DFT results

PBEsol run on Ag9NTe3 (Pm-3m, no. 221) finished: DOS near EF (about ±0.4 eV) = 0.264 states/eV per atom, shear modulus (VRH average) = 10.01 GPa, aggregate Young's modulus Y (VRH) = 28.82 GPa, stiffness matrix element C11 = 86.08 GPa, stiffness matrix element C12 = 76.80 GPa, stiffness matrix element C44 = 16.65 GPa
r²SCAN+D3(BJ) run on TaWSSe3 (P-3m1, no. 164) finished: DOS near EF (about ±0.4 eV) = 0.316 states/eV per atom
PBEsol run on Au6Cu5 (Immm, no. 71) finished: DOS near EF (about ±0.4 eV) = 0.280 states/eV per atom
r²SCAN run on Cu2ZnGaTe4 (Aem2, no. 39) finished: DOS near EF (about ±0.4 eV) = 0.380 states/eV per atom, ΔE relative to the I-42m configuration = 10.40 meV atom⁻¹
r²SCAN+rVV10 run on YTiNi (Pnma, no. 62) finished: DOS near EF (about ±0.4 eV) = 0.902 states/eV per atom
PBEsol run on Ir4CuNi3 (P-1, no. 2) finished: DOS near EF (about ±0.4 eV) = 1.273 states/eV per atom, ΔE relative to the Fmm2 configuration = -1.498 meV atom⁻¹
HSE03 run on HfNbSe4 (P-3m1) finished: DOS near EF (about ±0.4 eV) = 0.318 states/eV per atom
MGGAC run on Mn2PdAu3 (Cmmm, no. 65) finished: DOS near EF (about ±0.4 eV) = 0.378 states/eV per atom, largest local magnetic moment (spin contribution) = 4.224 μ_B
PBEsol run on Ti8CoIr (P21/m) finished: DOS near EF (about ±0.4 eV) = 1.264 states/eV per atom
LDA run on Hf2MnCo3 (P63/mmc, no. 194) (remark: not the ground state) finished: DOS near EF (about ±0.4 eV) = 1.157 states/eV per atom, largest local magnetic moment (spin contribution) = 0.000 μ_B
r²SCAN run on CrAg2 (I4/mmm, no. 139) finished: DOS near EF (about ±0.4 eV) = 0.337 states/eV per atom, largest local magnetic moment (spin contribution) = 3.862 μ_B
WC run on La (I4/mmm) finished: DOS near EF (about ±0.4 eV) = 1.625 states/eV per atom
r²SCAN run on Ti2FePd9 (P4/mmm) finished: DOS near EF (about ±0.4 eV) = 0.476 states/eV per atom, spin polarization around the Fermi energy = -19.23 %, largest local magnetic moment (spin contribution) = 3.569 μ_B
r²SCAN run on Ni2AuCuIn8 (P422, no. 89), +1.5% [001]/[110] shear strain finished: DOS near EF (about ±0.4 eV) = 0.406 states/eV per atom, total energy per atom referenced to zero strain = 0.158 meV atom⁻¹, shearing stress = 0.171 GPa
r²SCAN run on NbNi2 (P63/mmc, no. 194), ε_biax = -2% in the (0001) plane finished: DOS near EF (about ±0.4 eV) = 1.274 states/eV per atom, total energy per atom referenced to zero strain = 14.54 meV atom⁻¹, mean in-plane normal stress in the tension-positive convention = -9.206 GPa
HSE06 run on Au15AgSn4 (P4/mmm, no. 123) finished: DOS near EF (about ±0.4 eV) = 0.287 states/eV per atom